Simulation summary

We ran ωB97M-V/C-PCM//B3LYP-D4 with no outer waters and a literature proton hydration energy on the aqueous equilibrium [FeCl2(H2O)4] ⇌ [FeCl2(OH)(H2O)]⁻ + 2 H2O + H⁺ (remark: the same calculation in ωB97M-V/SMD missed its lab check) and found that its pKa value at 25 °C is 7.3.

When the acid ionization [CrO2(OH)2](aq) ⇌ H⁺(aq) + [CrO3(OH)]⁻(aq) is calculated with LC-ωPBE-D3(BJ)/SMD//B3LYP-D4 with no outer waters and a literature proton hydration energy (remark: the same calculation in ωB97M-V/SMD missed its lab check; the method's mean absolute error on like measurements is 4.1 log units), the pKa value at 25 °C is -2.0.

When the uptake of one H2O molecule by [Si(C2H4NO2)(OH)3](aq) yielding [Si(C2H4NO2)(OH)4]⁻(aq) plus H⁺(aq) (ligand, in any protonation state: glycinate) is calculated with PBE0-D3(BJ)/SMD//B3LYP-D4 with no outer waters and a literature proton hydration energy (remark: the same calculation in ωB97M-V/SMD missed its lab check; the method's mean absolute error on like measurements is 4.1 log units), the pKa value at 25 °C is 10.7.

When the ionization of [Al(C5H7O2)(H2O)4]²⁺ in water to H⁺ and the conjugate base [Al(C5H7O2)(OH)(H2O)3]⁺ (ligand, in any protonation state: acetylacetonate) is calculated with PBE0-D3(BJ)/SMD//B3LYP-D4 with no outer waters and a literature proton hydration energy (remark: the same calculation in ωB97M-V/SMD missed its lab check; the method's mean absolute error on like measurements is 4.1 log units), the pKa value at 25 °C is 2.7.